DFT results

| Formula | System | Method | Remark | Result |
|---|---|---|---|---|
| amorphous In-Ga-Zn oxide (In:Ga:Zn = 2:1:1) | In atom (neighbours O at 2.04, 2.10, 2.13, 2.16 and 2.23 Å; nearest metal In at 3.04 Å; 4.28 Å from the defect) at an O vacancy (charge +1; the missing O was bonded to 2 In, 1 Ga and 1 Zn; nearest metals Ga at 2.2 Å, Zn at 2.2 Å, In at 2.4 Å, In at 2.7 Å and In at 3.2 Å) | r2SCAN | not checked against measurements; a learned potential made the glass; this method's Ga and In couplings were 30 to 70% too small in two measured radicals; the isotropic part lacks core polarization; this form is never the stable one in HSE06 | isotropic ¹¹⁵In hyperfine coupling 50.5 MHz; principal ¹¹⁵In hyperfine value (smallest in size) 49.8 MHz; principal ¹¹⁵In hyperfine value (middle in size) 50.0 MHz; principal ¹¹⁵In hyperfine value (largest in size) 51.9 MHz |
| a-InGaZnO (In:Ga:Zn = 2:3:1) | In atom (neighbours O at 2.06, 2.13, 2.13 and 2.18 Å; nearest metal Ga at 3.11 Å; 2.47 Å from the defect) at an O vacancy holding one H (charge 0; as H on metal; the missing O was bonded to 2 In and 2 Ga; nearest metals Ga at 2.0 Å, Ga at 2.0 Å, In at 2.5 Å, In at 2.5 Å and In at 3.5 Å) | r2SCAN | not checked against measurements; a learned potential made the glass; this method's Ga and In couplings were 30 to 70% too small in two measured radicals; the isotropic part lacks core polarization; this form is never the stable one in HSE06 | isotropic ¹¹⁵In hyperfine coupling 163 MHz; principal ¹¹⁵In hyperfine value (smallest in size) 144 MHz; principal ¹¹⁵In hyperfine value (middle in size) 147 MHz; principal ¹¹⁵In hyperfine value (largest in size) 197 MHz |
| amorphous In-Ga oxide (In:Ga = 2:1) | In atom (neighbours O at 2.07, 2.12, 2.15, 2.24 and 2.36 Å; nearest metal Ga at 2.97 Å; 2.45 Å from the defect) at an O vacancy holding one H (charge 0; as H on metal; the missing O was bonded to 2 In and 2 Ga; nearest metals In at 1.8 Å, Ga at 2.1 Å, In at 2.5 Å, Ga at 2.9 Å and In at 3.0 Å) | r2SCAN | not checked against measurements; a learned potential made the glass; it may ionize in a larger cell; this method's Ga and In couplings were 30 to 70% too small in two measured radicals; the isotropic part lacks core polarization; this form is never the stable one in HSE06 | isotropic ¹¹⁵In hyperfine coupling 1102 MHz; principal ¹¹⁵In hyperfine value (smallest in size) 1048 MHz; principal ¹¹⁵In hyperfine value (middle in size) 1050 MHz; principal ¹¹⁵In hyperfine value (largest in size) 1209 MHz |
| amorphous In-Ga-O with In:Ga = 1:1 | In atom (neighbours O at 2.01, 2.08, 2.24 and 2.30 Å; nearest metal Ga at 2.82 Å; 2.66 Å from the defect) with the most spin in its sphere at an O vacancy holding one H (charge 0; as H on metal; the missing O was bonded to 1 In and 2 Ga; nearest metals Ga at 2.0 Å, Ga at 2.3 Å, In at 2.4 Å, In at 2.7 Å and In at 3.5 Å) | HSE06 on r2SCAN geometries | not checked against measurements; a learned potential made the glass; this method's Ga and In couplings were 30 to 70% too small in two measured radicals; the isotropic part lacks core polarization; this form is never the stable one in HSE06 | isotropic ¹¹⁵In hyperfine coupling 2937 MHz; principal ¹¹⁵In hyperfine value (smallest in size) 2848 MHz; principal ¹¹⁵In hyperfine value (middle in size) 2855 MHz; principal ¹¹⁵In hyperfine value (largest in size) 3110 MHz |
| amorphous In-Zn-O with In:Zn = 1:2 | metal with the most spin at an O vacancy holding one H (charge 0; with one electron trapped on metals) | HSE06 on r2SCAN geometries | not checked against measurements; a learned potential made the glass; this method's Ga and In couplings were 30 to 70% too small in two measured radicals; the isotropic part lacks core polarization; such forms are almost never the stable ones; some sites may ionize in a larger cell | isotropic ¹¹⁵In hyperfine coupling (mean over 6 sites where that is In) 2857 MHz; isotropic ¹¹⁵In hyperfine coupling (lowest of 6 sites where that is In) 1589 MHz; isotropic ¹¹⁵In hyperfine coupling (highest of 6 sites where that is In) 5795 MHz; scatter (1σ) of the isotropic ¹¹⁵In hyperfine coupling (over 6 sites where that is In) 1528 MHz |